First-principles data

Task: estimate the vdW-DF-C09 result for the (0001) surface of Mg2PdAl (space group P63/mmc) (8.6 Å film) (remark: doubtful: it includes the strain energy of another functional's geometry).
Answer: surface formation energy 1.1 J m⁻²

Task: estimate the PBEsol result for a (110)-oriented surface of NiRhZn2 (space group No. 225) (film 6.2 angstroms in thickness).
Answer: surface formation energy 1.9 J m⁻²

Q: What does MEAM (force field) give for a (110)-oriented surface of CoFeNi (space group No. 123) (film 3.5 angstroms in thickness)?
A: The surface formation energy is 2.0 J m⁻².

Q: What does optB88-vdW give for a (100)-oriented surface of GaNiZr4 (space group No. 97) (film 6.7 angstroms in thickness) (remark: doubtful: it includes the strain energy of another functional's geometry)?
A: The surface formation energy is 2.0 J m⁻².

Q: What does HSE06 give for a (100)-oriented surface of Au5Hf (space group No. 12) (film 8.8 angstroms in thickness) (remark: doubtful: it includes the strain energy of another functional's geometry)?
A: The surface formation energy is 1.1 J m⁻².

Q: What does PBEsol give for the (100) surface of SrRuIrSi2 (space group I-4m2) (8.3 Å film)?
A: The surface formation energy is 2.0 J m⁻².

Q: What does HISS give for a (010)-oriented surface of Mg5Rh6Sn (space group No. 65) (film 13.1 angstroms in thickness) (remark: doubtful: it includes the strain energy of another functional's geometry)?
A: The surface formation energy is 1.8 J m⁻².

Task: estimate the r²SCAN result for a (110)-oriented surface of In2SbTe (space group No. 123) (film 6.1 angstroms in thickness).
Answer: surface formation energy 0.2 J m⁻²

Task: estimate the PBEsol result for a (010)-oriented surface of FK2N2 (space group No. 12) (film 3.8 angstroms in thickness).
Answer: surface formation energy 0.3 J m⁻²

Q: What does r2SCAN+SOC give for the (110) surface of Zr2AuB2 (space group Cmmm) (9.1 Å film) (remark: doubtful: it includes the strain energy of another functional's geometry)?
A: The surface formation energy is 2.6 J m⁻².

Q: What does MEAM (force field) give for a (10-10)-oriented surface of AlTi2 (space group No. 189) (film 17.3 angstroms in thickness)?
A: The surface formation energy is 1.9 J m⁻².

Q: What does MACE-MPA-0 (machine-learned potential) give for a (010)-oriented surface of Cu3NiPt (space group No. 44) (film 5.3 angstroms in thickness)?
A: The surface formation energy is 1.6 J m⁻².